DFT results

* SF6 on an unpassivated Si0.5Ge0.5(100) film surface, buckled dimers, primitive (2×2) reconstruction, coverage 0.82 per nm², reacted: split into SF3 (on Ge), F (on Ge) and 2 × F (on Si), 3 S-F bonds opened: rev-vdW-DF2//r2SCAN+rVV10 (remark: the same calculation in r2SCAN+rVV10 missed its lab check; one random arrangement of the alloy; other products may be lower) E_ads for reactive adsorption from the gas phase (negative if exothermic) -7.21 eV
* BCl3 adsorbed on an α-cristobalite SiO2(101) slab carrying 4.9 OCH3 per nm², coverage 0.61 per nm², reacted: split into BCl2 (on O) and CH3Cl (with CH3 from the surface, unbound), 1 B-Cl bond opened: ωB97M-V//r2SCAN+rVV10 (remark: not checked against measurements; other products may be lower) E_ads for reactive adsorption from the gas phase (negative if exothermic) -1.32 eV
* AlMe2(OiPr) adsorbed on bare β-Si3N4(0001), coverage 0.67 per nm², reacted: split into Al (on N), 2 × CH3 (on Si) and C3H7O (on Si), 2 Al-C and 1 Al-O bonds opened: RPBE-D3//r2SCAN+rVV10 (remark: not checked against measurements; counts from the monomer, though the vapour can be largely dimers; the surface is metastable, as it has a lower form; other products may be lower) E_ads for reactive adsorption from the gas phase (negative if exothermic) -6.86 eV
* adsorbed CF on a bare monoclinic ZrO2 (-111) surface, coverage 0.75 per nm², reacted: split into C (on O and Zr) and F (on Zr), 1 C-F bond opened: RPBE-D3//r2SCAN+rVV10 (remark: not checked against measurements; other products may be lower) E_ads for reactive adsorption from the gas phase (negative if exothermic) -3.55 eV
* acetic acid adsorbed on Pt(111), with a quarter layer of O in fcc hollows (2×2), coverage 0.94 per nm², reacted: split into C2H3O (on O and Pt) and OH (on Pt), 1 C-O bond opened: r2SCAN+rVV10 (remark: not checked against measurements; other products may be lower) E_ads for reactive adsorption from the gas phase (negative if exothermic) -0.92 eV
* CF2 adsorbed on InP(100)-(2×2), ending in P dimers with one H each, coverage 0.72 per nm², reacted: its C on 2 P, inserted into a surface bond, and in the surface 1 P-P bond opened: ωB97M-V//r2SCAN+rVV10 (remark: not checked against measurements; other products may be lower) E_ads for reactive adsorption from the gas phase (negative if exothermic) -2.12 eV
* Zr(NMe2)4 adsorbed on hydroxylated bixbyite In2O3(111), with 3.4 bridging OH per nm², coverage 0.56 per nm², reacted: ZrC8H25N4 (with H from the surface, on In and O): HSE06-D3//r2SCAN+rVV10 (remark: not checked against measurements; other products may be lower) E_ads for reactive adsorption from the gas phase (negative if exothermic) -2.86 eV
* NF3 adsorbed on fluorinated bixbyite Y2O3(111) with 3.1 bridging F per nm², coverage 0.52 per nm², reacted: split into NO (with O from the surface, on O and Y) and 3 × F (on Y), 3 F-N bonds opened: HSE06-D3//r2SCAN+rVV10 (remark: not checked against measurements; other products may be lower) E_ads for reactive adsorption from the gas phase (negative if exothermic) -6.74 eV
* Zr(NEtMe)4 adsorbed on Ge(100)-(2×1), with one OH and one H on each dimer, and every OH on the same side of the row, coverage 0.39 per nm², reacted: ZrC12H33N4 (with H from the surface, on O): RPBE-D3//r2SCAN+rVV10 (remark: not checked against measurements; other products may be lower) E_ads for reactive adsorption from the gas phase (negative if exothermic) -2.36 eV
* SiH2I2 on hydroxylated β-Ga2O3(010) carrying 5.8 on-top and 5.8 bridging OH groups per square nanometre, coverage 0.73 per nm², reacted: split into SiH2I (on O) and I (on Ga), 1 I-Si bond opened: rev-vdW-DF2//r2SCAN+rVV10 (remark: not checked against measurements; other products may be lower) E_ads for reactive adsorption from the gas phase (negative if exothermic) -1.69 eV
* ZnEt2 adsorbed on hydroxylated rutile SnO2(110), with 4.7 terminal OH and 4.7 bridging OH per nm², coverage 0.78 per nm², reacted: split into ZnC2H5 (on O) and C2H5 (on O), 1 Zn-C bond opened: r2SCAN+rVV10 (remark: not checked against measurements; electrons probably enter the slab's conduction band, so it's sensitive to the cell and method; depends on the slab's thickness; other products may be lower) E_ads for reactive adsorption from the gas phase (negative if exothermic) -1.04 eV
* substrate-free MoS2 monolayer with sulfur vacancies on 1/16 of its top-face S sites and adsorbed MoCl5, coverage 0.72 per nm², reacted: split into MoCl4 (unbound) and Cl (on Mo), 1 Mo-Cl bond opened: rev-vdW-DF2//r2SCAN+rVV10 (remark: not checked against measurements; other products may be lower) E_ads for reactive adsorption from the gas phase (negative if exothermic) -1.08 eV
* ClF3 on Si(110) terminated by one H atom per surface Si atom, coverage 0.80 per nm², reacted: split into Cl (on Si) and 3 × F (on Si), 3 Cl-F bonds opened: r2SCAN+rVV10 (remark: not checked against measurements; other products may be lower) E_ads for reactive adsorption from the gas phase (negative if exothermic) -10.94 eV
* SiMe4 adsorbed on chlorinated rutile TiO2(110), with 2.6 terminal Cl and 2.6 bridging Cl per nm², coverage 0.87 per nm², reacted: split into SiC2H6 (on Cl and O) and C2H6 (unbound), 2 Si-C bonds opened and 1 C-C bond formed: HSE06-D3//r2SCAN+rVV10 (remark: not checked against measurements; depends on the slab's thickness; other products may be lower) E_ads for reactive adsorption from the gas phase (negative if exothermic) -1.06 eV
* TaCl5 adsorbed on bare wurtzite ZnO(10-10), coverage 0.75 per nm², reacted: split into TaCl3 (on O and Zn) and 2 × Cl (on Zn), 2 Ta-Cl bonds opened: HSE06-D3//r2SCAN+rVV10 (remark: not checked against measurements; other products may be lower) E_ads for reactive adsorption from the gas phase (negative if exothermic) -4.33 eV
* adsorbed HBr on a bare monoclinic WO3 (001) surface, coverage 0.92 per nm², reacted: split into Br (on W) and H (on O), 1 Br-H bond opened: ωB97M-V//r2SCAN+rVV10 (remark: not checked against measurements; other products may be lower) E_ads for reactive adsorption from the gas phase (negative if exothermic) -0.47 eV